Computed values

Q: What does BLYP+SOC give for tetragonal iron disilicide (I4/mcm, No. 140) (remark: not the ground state)?
A: The magnetic moment per atom is 0.31 Bohr magnetons per atom.

Task: estimate the BEEF-vdW result for monoclinic NiAl2S4 (C2/m, No. 12).
Answer: magnetic moment per atom 0.00 Bohr magnetons per atom

Task: estimate the PBEsol result for tetragonal Ni8Ga (I4/mmm, No. 139).
Answer: magnetic moment per atom 0.33 Bohr magnetons per atom

Task: estimate the PBEsol result for CoNiP (P-62m) (on the lattice of RhNiP).
Answer: magnetic moment per atom 0.03 Bohr magnetons per atom

Task: estimate the OFR2 result for cubic TiCoNiAl (F-43m, No. 216).
Answer: magnetic moment per atom 0.42 Bohr magnetons per atom

Q: What does DD-RSH-CAM give for rhombohedral nickel metasilicate (R-3, No. 148) (uniaxial [0001] strain of -2.25%, laterally clamped)?
A: The magnetic moment per atom is 0.40 Bohr magnetons per atom.

Q: What does r2SCAN+rVV10 give for TiNi3 (Pm-3m) (on the lattice of TiRh3)?
A: The magnetic moment per atom is 0.00 Bohr magnetons per atom.

Task: estimate the r2SCAN0 result for Ni2SiO4 (Fd-3m) (+1.5% biaxial strain in the (111) plane).
Answer: magnetic moment per atom 0.57 Bohr magnetons per atom

Task: estimate the r2SCAN+rVV10 result for PdCo8 (I4/mmm) (+2% biaxial strain in the (001) plane).
Answer: magnetic moment per atom 1.70 Bohr magnetons per atom

Q: What does PBEsol give for Fe2Si (P-3m1) (+2.25% shear strain between [0001] and [11-20])?
A: The magnetic moment per atom is 0.67 Bohr magnetons per atom.

Task: estimate the LDA result for cubic TaTiMn4 (F-43m, No. 216).
Answer: magnetic moment per atom 0.00 Bohr magnetons per atom

Task: estimate the WC result for MnPd2PtO6 (Cmmm) (+1.5% biaxial strain in the (001) plane).
Answer: magnetic moment per atom 0.41 Bohr magnetons per atom

Task: estimate the PBEsol+U result for AgCu2GaO4 (I-42m).
Answer: magnetic moment per atom 0.25 Bohr magnetons per atom

Q: What does LDA give for rhombohedral rubidium hexafluoroiridate(V) (R-3m, No. 166)?
A: The magnetic moment per atom is 0.25 Bohr magnetons per atom.

Q: What does PBE0 give for CuCl3 (C2/m) (remark: not the ground state)?
A: The magnetic moment per atom is 0.50 Bohr magnetons per atom.

Task: estimate the rev-vdW-DF2+SOC result for hexagonal TiGe (P-6m2, No. 187).
Answer: magnetic moment per atom 0.50 Bohr magnetons per atom

Task: estimate the PBEsol result for orthorhombic PrNiB2 (Amm2, No. 38) (remark: not the ground state).
Answer: magnetic moment per atom 0.43 Bohr magnetons per atom

Task: estimate the PBEsol+U result for TlCoF6 (R-3).
Answer: magnetic moment per atom 0.50 Bohr magnetons per atom

Q: What does r2SCAN give for anti-ThCr2Si2-type Gd2BiO2 ((001)-plane biaxial strain: +2%, cell clamped out of plane)?
A: The magnetic moment per atom is 2.80 Bohr magnetons per atom.

Q: What does HSE06 give for PrSF (P4/nmm)?
A: The magnetic moment per atom is 0.67 Bohr magnetons per atom.

Task: estimate the PBEsol result for paramontroseite vanadium(IV) oxide (+2.4% (010) biaxial strain).
Answer: magnetic moment per atom 0.33 Bohr magnetons per atom

Q: What does LDA give for hexagonal NbRu3Co2 (P-6m2, No. 187)?
A: The magnetic moment per atom is 0.36 Bohr magnetons per atom.

Task: estimate the PBEsol result for hexagonal MgCoMn3O8 (P63mc, No. 186) (remark: not the ground state).
Answer: magnetic moment per atom 0.92 Bohr magnetons per atom

Task: estimate the HSE06 result for tetragonal Ba3Ti2S6 (I4/mmm, No. 139) (+0.5% (001) biaxial strain).
Answer: magnetic moment per atom 0.18 Bohr magnetons per atom